With r2SCAN, we obtain for Rh3Si in I4/mcm (remark: doubtful: it includes the strain energy of another functional's geometry) an E_form of -0.51 eV/atom.
Calculations on BeHgZnS3 in Imm2 (biaxially strained by +1.5% in the (100) plane) with PBEsol yield a total energy per atom referenced to zero strain of 3.772 meV atom⁻¹ and a mean in-plane stress σ_∥ (positive = tensile) of 2.092 GPa.
Calculations on hcp Rh in P63/mmc (at 12 GPa) with PBEsol+DMFT yield a largest paramagnetic-state d-shell local moment at long times of 0.145 μB, an instantaneous d-shell moment (maximum over sites) of 1.323 μB and a quasiparticle mass renormalization of 1.229.
With HSE06+D3(BJ), we obtain for SnBr2I2 in C2/c (1.5 GPa) a theoretical band-gap energy of 2.83 eV.
Calculations on ZnIn4P4Se in R3m with PBEsol yield an average volume per atom of 24.9 Å3/atom.
Calculations on LaO in Fm-3m with PBEsol yield an average volume per atom of 16.5 Å3/atom.
With PBEsol, we obtain for KLiCdO2 in P3m1 (remark: without LO-TO splitting) a maximum zone-center phonon frequency (no LO-TO splitting) of 499 cm-1.
With r2SCAN, we obtain for ScHf2N in Cmmm (in the ScTi2N lattice) an average nearest-neighbor distance ⟨d_NN⟩ of 2.153 Å and a Hf-site bond length averaged over the 2 nearest neighbours of 2.106 Å.
With MGGAC, we obtain for CaMgSn2O6 in Imm2 (remark: doubtful) a harmonic mean of the directional hole effective masses of 1.859 mₑ.
Calculations on stannite Ag2ZnSnS4 with PBEsol+D3(BJ) yield an average volume per atom of 21.7 Å3/atom.
Calculations on CdSnSe2 in P4/mmm with SCAN+rVV10 yield an E_form of -0.46 eV/atom.
With rMS-RPBEl, we obtain for AlBP2 in P-4m2 (in the AlBAs2 lattice) a theoretical band-gap energy of 1.27 eV.